Calculated properties

Hf2SnPtSe8 (P2/m) / rVV10 / lowest optical-branch frequency at the BZ center (negative for an imaginary mode): -58.78 cm-1
NaICl6 (R-3) / vdW-DF-C09 (remark: doubtful) / CBM effective mass: 2.63 mₑ
MgSc2Ag (Fm-3m) / r²SCAN / calculated energy gap: 0.0 eV
TaMoSi4C6 (P3m1) / HSE12s / mean density of states in a window of roughly ±0.4 eV centred on EF: 0.229 states/eV per atom
YZnGa3 (I4mm) / HSE (remark: without LO-TO splitting) / highest Γ-point phonon frequency: 266 cm-1
hexagonal indium nitride / AM05 (remark: doubtful: the result may have an error that comes from the set-up or the analysis) / lowest optical-branch frequency at the BZ center (negative for an imaginary mode): 84.45 cm-1
ordered Na0.5Li0.5NbO3 (R3) / HSE06+BSE / binding energy of the lowest Q = 0 exciton: 1.260 eV / lowest optically allowed excitonic transition energy: 4.580 eV / refractive index at λ = 589 nm from the Bethe–Salpeter equation: 2.164
MgInF6 (Fm-3m) / DFT-LDA (remark: without LO-TO splitting) / highest Γ-point phonon frequency: 579 cm-1